Calculated properties

| compound | symmetry | theory | result |
|---|---|---|---|
| Ni2InO4 | Fd-3m | r2SCAN+U | electrons per atom (filled shells, O 2p) 5.0; band centre from the Fermi level (filled shells, O 2p) -3.47 eV |
| Zr6VGa2 | P-62m | r2SCAN | electrons per atom (filled shells, Ga 4p) 2.6; band centre from the Fermi level (filled shells, Ga 4p) -1.88 eV |
| TaWSe4 | P-6m2 | r2SCAN+rVV10 | electrons per atom (filled shells, Ta 5d) 3.9; electrons per atom (filled shells, W 5d) 5.0; band centre from the Fermi level (filled shells, W 5d) -3.07 eV; electrons per atom (filled shells, Se 4p) 4.3; band centre from the Fermi level (filled shells, Se 4p) -3.41 eV |
| ThHTeBr | R3m | r2SCAN+rVV10 | electrons per atom (filled shells, Th 6d) 2.5; electrons per atom (filled shells, Th 5f) 0.6; band centre from the valence band top (filled shells, Th 5f) -1.61 eV; electrons per atom (filled shells, H 1s) 1.1; band centre from the valence band top (filled shells, H 1s) -3.54 eV; electrons per atom (filled shells, Te 5s) 1.7 |
| Rh5SnAs | P4/mmm | r2SCAN | electrons per atom (filled shells, Rh 4d) 8.3; band centre from the Fermi level (filled shells, Rh 4d) -2.52 eV; electrons per atom (filled shells, Sn 5s) 1.3; band centre from the Fermi level (filled shells, Sn 5s) -8.55 eV; electrons per atom (filled shells, Sn 5p) 2.5; band centre from the Fermi level (filled shells, Sn 5p) -4.27 eV |
| LaPd4Cu2Al | R-3m | r2SCAN | electrons per atom (filled shells, La 5d) 2.0; band centre from the Fermi level (filled shells, La 5d) -2.57 eV; electrons per atom (filled shells, La 4f) 0.2; band centre from the Fermi level (filled shells, La 4f) -2.30 eV; electrons per atom (filled shells, Pd 4d) 9.4; band centre from the Fermi level (filled shells, Pd 4d) -3.43 eV |
| Cu7Mn11O24 | P1 | r2SCAN+U | electrons per atom (filled shells, Cu 3d) 9.6; band centre from the Fermi level (filled shells, Cu 3d) -2.23 eV; electrons per atom (filled shells, Mn 3d) 4.9; band centre from the Fermi level (filled shells, Mn 3d) -4.92 eV; electrons per atom (filled shells, O 2p) 5.0; band centre from the Fermi level (filled shells, O 2p) -4.81 eV |
| CsRb3Mg2Sn2 | Pm | r2SCAN | electrons per atom (filled shells, Cs 5p) 6.0; band centre from the valence band top (filled shells, Cs 5p) -9.91 eV; electrons per atom (filled shells, Rb 4p) 6.0; band centre from the valence band top (filled shells, Rb 4p) -12.57 eV; electrons per atom (filled shells, Sn 5s) 1.7; band centre from the valence band top (filled shells, Sn 5s) -6.37 eV |
| Sr2PdBi3 | Pmm2 | r2SCAN+rVV10 | electrons per atom (filled shells, Pd 4d) 9.5; band centre from the Fermi level (filled shells, Pd 4d) -2.66 eV; electrons per atom (filled shells, Bi 6s) 1.8; band centre from the Fermi level (filled shells, Bi 6s) -10.78 eV; electrons per atom (filled shells, Bi 6p) 3.9; band centre from the Fermi level (filled shells, Bi 6p) -2.30 eV |
| C15H12CuIN2O | P-1 | r2SCAN+rVV10 | electrons per atom (filled shells, C 2p) 2.7; band centre from the valence band top (filled shells, C 2p) -6.01 eV; electrons per atom (filled shells, O 2p) 4.6; band centre from the valence band top (filled shells, O 2p) -5.09 eV; electrons per atom (filled shells, I 5p) 5.5; band centre from the valence band top (filled shells, I 5p) -2.45 eV |
| LaZn3Ga4 | P4/mmm | r2SCAN | electrons per atom (filled shells, Ga 4s) 1.3; band centre from the Fermi level (filled shells, Ga 4s) -6.26 eV; electrons per atom (filled shells, Ga 4p) 2.4; band centre from the Fermi level (filled shells, Ga 4p) -3.35 eV |
| Cs3RbCu2F9 | P-3m1 | r2SCAN | electrons per atom (filled shells, F 2p) 5.7; band centre from the valence band top (filled shells, F 2p) -3.05 eV |
| Ce3Ru2Au2Si4 | Immm | r2SCAN | electrons per atom (filled shells, Ce 5d) 2.2; band centre from the Fermi level (filled shells, Ce 5d) -2.64 eV; electrons per atom (filled shells, Ce 4f) 1.1; band centre from the Fermi level (filled shells, Ce 4f) -0.38 eV; electrons per atom (filled shells, Ru 4d) 7.5; band centre from the Fermi level (filled shells, Ru 4d) -2.55 eV |
| Nb6WAl | Amm2 | r2SCAN | electrons per atom (filled shells, Nb 4d) 4.3; band centre from the Fermi level (filled shells, Nb 4d) -1.82 eV; electrons per atom (filled shells, W 5d) 4.9; band centre from the Fermi level (filled shells, W 5d) -1.98 eV; electrons per atom (filled shells, Al 3p) 2.3; band centre from the Fermi level (filled shells, Al 3p) -2.56 eV |
| Sc2GeS4 | Pnma | r2SCAN | electrons per atom (filled shells, Sc 3d) 1.6; electrons per atom (filled shells, Ge 4s) 1.9; band centre from the valence band top (filled shells, Ge 4s) -6.33 eV; electrons per atom (filled shells, Ge 4p) 1.7; electrons per atom (filled shells, S 3p) 4.7; band centre from the valence band top (filled shells, S 3p) -2.53 eV |
| LaAg12 | I4/mmm | r2SCAN | electrons per atom (filled shells, La 5d) 2.2; band centre from the Fermi level (filled shells, La 5d) -2.39 eV; electrons per atom (filled shells, La 4f) 0.1; band centre from the Fermi level (filled shells, La 4f) -2.20 eV; electrons per atom (filled shells, Ag 4d) 9.9; band centre from the Fermi level (filled shells, Ag 4d) -4.81 eV |
| Sc3MgN | P21/m | r2SCAN | electrons per atom (filled shells, Sc 3d) 1.8; band centre from the Fermi level (filled shells, Sc 3d) -1.59 eV; electrons per atom (filled shells, N 2p) 4.2; band centre from the Fermi level (filled shells, N 2p) -4.25 eV |
| Y4GaBi | C2/c | r2SCAN | electrons per atom (filled shells, Y 4d) 2.0; band centre from the Fermi level (filled shells, Y 4d) -1.53 eV; electrons per atom (filled shells, Ga 4s) 1.1; band centre from the Fermi level (filled shells, Ga 4s) -6.30 eV; electrons per atom (filled shells, Ga 4p) 2.5; band centre from the Fermi level (filled shells, Ga 4p) -1.79 eV |
| V2Mn4Ga3C3 | C2/c | r2SCAN | electrons per atom (filled shells, V 3d) 3.9; band centre from the Fermi level (filled shells, V 3d) -2.72 eV; electrons per atom (filled shells, Mn 3d) 5.6; band centre from the Fermi level (filled shells, Mn 3d) -2.88 eV; electrons per atom (filled shells, Ga 4s) 1.2; band centre from the Fermi level (filled shells, Ga 4s) -6.76 eV |
| Cu2VBr6 | C2/c | r2SCAN+U+rVV10 | electrons per atom (filled shells, Cu 3d) 9.6; band centre from the Fermi level (filled shells, Cu 3d) -1.87 eV; electrons per atom (filled shells, V 3d) 3.5; band centre from the Fermi level (filled shells, V 3d) -2.33 eV; electrons per atom (filled shells, Br 4p) 5.4; band centre from the Fermi level (filled shells, Br 4p) -2.92 eV |
| ReO2Cl3 | Pnnm | r2SCAN+rVV10 | electrons per atom (filled shells, Re 5d) 4.1; band centre from the valence band top (filled shells, Re 5d) -4.82 eV; electrons per atom (filled shells, O 2p) 4.4; band centre from the valence band top (filled shells, O 2p) -3.42 eV; electrons per atom (filled shells, Cl 3p) 5.3; band centre from the valence band top (filled shells, Cl 3p) -1.61 eV |
| ScPtAs | F-43m | r2SCAN | electrons per atom (filled shells, Sc 3d) 1.8; band centre from the Fermi level (filled shells, Sc 3d) -2.93 eV; electrons per atom (filled shells, Pt 5d) 8.9; band centre from the Fermi level (filled shells, Pt 5d) -4.22 eV; electrons per atom (filled shells, As 4s) 1.7; band centre from the Fermi level (filled shells, As 4s) -11.90 eV |
| C13H20BrNO2 | P-1 | r2SCAN+rVV10 | electrons per atom (filled shells, N 2p) 2.5; band centre from the valence band top (filled shells, N 2p) -6.27 eV; electrons per atom (filled shells, Br 4p) 5.7; band centre from the valence band top (filled shells, Br 4p) -0.24 eV |
| Ca2Ru2CAs2 | C2/m | r2SCAN | electrons per atom (filled shells, As 4p) 3.9; band centre from the Fermi level (filled shells, As 4p) -3.92 eV |